compound  space group  case  method  result
NaCl-type InTe  -  -1% equibiaxial strain in (001)  PBE  density of electronic states g(E) within roughly 0.2 eV on either side of the Fermi level 0.489 states/eV per atom; elastic strain energy 1.464 meV atom⁻¹; average in-plane stress (tensile positive) -0.734 GPa
Ta4NiAl11  C222, #21  -  LDA  average volume per atom 15.0 A^3/atom